According to r2SCAN with HSE06 band edges, a Tb vacancy in tetragonal terbium phosphate (No. 141) has an emission linewidth at room temperature for electron capture by the -2 charge state of 0.80 eV.